First-principles data

The band of the bend of OH bonded to Si (mixed with the Si-O stretch of OH bonded to Si; the lower in wavenumber of 2 such; 3 modes per cell) at the reacting site after the step O-H* + HfCl4 → O-HfCl3* + HCl on amorphous SiO2 with 4.1 OH per nm² (1.5 nm² cell) was studied in DFT (PBEsol) (remark: such values missed their lab check in r2SCAN+rVV10; one small patch, and a learned potential made the glass; the product may have lower forms), where its intensity-weighted mean harmonic frequency equals 877 1/cm.